Within MACE-MPA-0 (machine-learned potential), a (100)-oriented surface of Cr4Ru (space group I4/m) (6.4 Å thick film) is found to have a specific surface energy of 2.87 J/m². A (110)-oriented surface of SrMgLaIn (space group F-43m) (11.2 Å thick film) was studied in HSE03 (remark: doubtful: it includes the strain energy of another functional's geometry), where its specific surface energy equals 0.67 J/m². A (110)-oriented surface of Mg4La2PtAg (space group Amm2) (5.8 Å thick film) was studied in vdW-DF2 (remark: doubtful: it includes the strain energy of another functional's geometry), where its specific surface energy equals 0.99 J/m². Within DFT (r2SCAN), the (010) surface of Cs2SrZn2S4 (space group C2/m) (8.1 Å film) is found to have a specific surface energy of 0.52 J/m². Within hybrid DFT (HSE06), a (010)-oriented surface of AuZn5 (space group P2_1/m) (12.0 Å thick film) (remark: doubtful: it includes the strain energy of another functional's geometry) is found to have a specific surface energy of 0.95 J/m². A (100)-oriented surface of La2TaN3O (space group Immm) (5.9 Å thick film) was studied in DFT-PBEsol, where its specific surface energy equals 1.48 J/m². A (100)-oriented surface of Sc3Zn7Ga2 (space group C2/m) (8.5 Å thick film) was studied in DFT (r2SCAN), where its specific surface energy equals 1.12 J/m². Within hybrid DFT (HSE06), a (001)-oriented surface of SrCuInSe3 (space group P2_1/m) (17.0 Å thick film) is found to have a specific surface energy of 0.34 J/m².